DFT results

r2SCAN+rVV10 run on an O dangling bond (backed by one Al) with Cl in place of the O near the interface of amorphous Al2O3 on monolayer WSe2, 1.2 Å into the amorphous Al2O3 from interface 2 (remark: one site in one model; the defect moves or rebonds away from this site; includes a wider rearrangement of the stack; not checked against measurements) finished: passivation reaction energy (negative if exothermic) exchanging atoms with Cl2 molecules and O2 molecules (Fermi level at mid-gap of monolayer WSe2) = 1.26 eV